{"compound": "tetragonal VTaC2", "space_group": "P4mm", "system": "neutral Ta-on-vanadium antisite (Ta_V) (site 3 of 3), 48-atom simulation cell, with respect to the elemental phases", "method": "r²SCAN+rVV10+SOC", "remark": "doubtful: it includes the strain energy of another functional's geometry", "formation energy [eV]": -0.40}
{"compound": "Ba2Ag2AsSb", "space_group": "P-6m2", "system": "(11-20) surface, 4.7 Å film", "method": "SG4", "electron affinity [eV]": 2.57}
{"compound": "Pb5SSe3Te", "space_group": "I4mm", "system": "neutral Pb vacancy (next to 1 S and 5 Se), 30-atom cell, from the pure elements", "method": "PET-MAD-S 1.6 (machine-learned potential)", "formation energy [eV]": 1.71}
{"compound": "rhombohedral CoNiCu6", "space_group": "R3m", "system": "(11-20) surface, slab thickness = 3.7 Å", "method": "DFT-PBEsol", "magnetic moment [μB/atom]": 0.30}
{"compound": "tetragonal Ca2PdH4", "space_group": "I4/mmm", "method": "PET-OMAD-S (machine-learned potential)", "remark": "without LO-TO splitting", "highest zone-center phonon [cm-1]": 1772}
{"compound": "In2TeS", "system": "2D sheet", "method": "r²SCAN+rVV10", "remark": "doubtful", "ionization potential [eV]": 5.88}
{"compound": "tetragonal KBa3Nb4O12", "space_group": "P4/mmm", "system": "O-site C (C_O) (site 3 of 3), 1 in every 24 substituted", "method": "WC", "remark": "doubtful: it includes the strain energy of another functional's geometry", "substitution energy [eV]": 6.46}
{"compound": "La3PdZn", "system": "(110)-cut slab, slab thickness of about 10 Å, indexed in the ordered cell, La atoms nearest the surface replaced with Y", "method": "DFT-r2SCAN", "work function [eV]": 3.01}
{"compound": "cubic La4PoTe3", "space_group": "Pm-3m", "method": "DFT-PBEsol", "formation energy [eV/atom]": -1.51}
{"compound": "tetragonal Mg3Y2", "space_group": "P4/mmm", "method": "DFT-r2SCAN", "density of states within about 0.4 eV of the Fermi level [states/eV per atom]": 0.775}
{"compound": "Hf4Se", "system": "(100)-cut slab, thickness ≈ 8 Å, Zr substituted for the outermost Hf", "method": "DFT (LDA)", "density of states within about 0.2 eV of the Fermi level [states/eV per atom]": 1.151}
{"compound": "Co3Ni", "space_group": "P-6m2", "method": "PBEsol+DMFT", "largest lasting moment of a d shell in the paramagnet [μB]": 0.751, "largest instantaneous moment of a d shell [μB]": 1.607, "mass enhancement of the quasiparticles": 2.086}
{"compound": "Co2PtNi8", "space_group": "C2/m", "system": "(100) surface, 12.3 Å film", "method": "DFT-r2SCAN", "surface energy [J/m2]": 2.75}
{"compound": "cubic nickel(II) orthosilicate", "space_group": "Fd-3m", "method": "vdW-DF-C09", "calculated widest gap near the Fermi level [eV]": 0.743, "calculated gap between filled and empty levels [eV]": 0.743}
{"compound": "hexagonal Hf2IrAl3", "space_group": "P63/mmc", "system": "(10-10) surface, slab thickness = 9.0 Å", "method": "DFT-r2SCAN", "surface energy [J/m2]": 1.80}
{"compound": "tetragonal W2Co", "space_group": "I4/mcm", "system": "(101) surface, slab thickness = 3.7 Å", "method": "AM05", "work function [eV]": 4.11}
{"compound": "tetragonal Ta2MoGa", "space_group": "P4/mmm", "method": "DFT-HSE06", "density of states within about 0.4 eV of the Fermi level [states/eV per atom]": 0.420}
{"compound": "trigonal WMo3S6Te2", "space_group": "P3m1", "system": "Mo-site Fe (Fe_Mo) (site 1 of 3), 1 in every 9 substituted", "method": "rVV10", "calculated gap between filled and empty levels [eV]": 0.000}
{"compound": "orthorhombic CoN2O2I", "space_group": "Pnma", "system": "N-site C (C_N) (site 1 of 2), 1 in every 16 substituted", "method": "rVV10", "remark": "doubtful: the cell isn't fully relaxed", "net spin moment of the cell [μB]": 1, "largest spin moment on one atom [μB]": 0.792}
{"compound": "orthorhombic HfCrAl4", "space_group": "Pmma", "system": "(001) surface, slab thickness = 6.6 Å", "method": "DFT-HSE06", "remark": "doubtful: it includes the strain energy of another functional's geometry", "surface energy [J/m2]": 0.85}
{"compound": "tetragonal LaNiRuGe2", "space_group": "I-4m2", "system": "(100) surface, slab thickness = 10.2 Å", "method": "SOGGA", "work function [eV]": 3.65}
{"compound": "Sn5Si6Ge", "space_group": "P1", "method": "mBEEF", "remark": "doubtful: it includes the strain energy of another functional's geometry", "formation energy [eV/atom]": 0.32}
{"compound": "cubic CaYAuGe", "space_group": "F-43m", "system": "(110) surface, slab thickness = 10.1 Å", "method": "DFT (LDA)", "remark": "doubtful: it includes the strain energy of another functional's geometry", "surface energy [J/m2]": 1.09}
{"compound": "NaCuBrI", "space_group": "P3m1", "method": "HISS", "calculated band gap [eV]": 3.42}
{"compound": "orthorhombic BaAg2HfSe4", "space_group": "I222", "system": "(010) surface, slab thickness = 11.4 Å", "method": "DFT-HSE06", "calculated band gap [eV]": 2.25}
{"compound": "trigonal IrSn", "space_group": "P-3m1", "system": "Sn-site Be (Be_Sn), 1 in every 18 substituted", "method": "DFT-r2SCAN", "density of states within about 0.4 eV of the Fermi level [states/eV per atom]": 0.375}
{"compound": "HfZrAg2", "system": "(110)-cut slab, thickness ≈ 7 Å, Ti substituted for the outermost Zr", "method": "DFT-r2SCAN", "density of states within about 0.2 eV of the Fermi level [states/eV per atom]": 0.645, "spin polarisation near the Fermi level [%]": 8.46, "largest spin moment on one atom [μB]": 1.186}
{"compound": "MgAg3", "system": "(0001)-cut slab, thickness ≈ 7 Å, Cd substituted for the outermost Ag", "method": "DFT-HSE06", "calculated band gap [eV]": 0.00}
{"compound": "monoclinic Sn3Ge7C2", "space_group": "Cm", "system": "Sn-site Si (Si_Sn) (site 1 of 3), 1 in every 9 substituted", "method": "DFT-HSE06", "density of states within about 0.4 eV of the Fermi level [states/eV per atom]": 0.092}
{"compound": "triclinic Mg5Ga4Al4", "space_group": "P-1", "method": "DFT-r2SCAN", "density of states within about 0.4 eV of the Fermi level [states/eV per atom]": 0.349}
{"compound": "orthorhombic VNb2TaO8", "space_group": "Imm2", "system": "(010) surface, slab thickness = 6.8 Å", "method": "DFT-r2SCAN", "remark": "not the ground state", "work function [eV]": 3.89}
{"compound": "CaLaCuGa", "system": "(110) film, about 10 Å thick, with Mg for the outermost Ca", "method": "DFT-PBEsol", "work function [eV]": 3.34}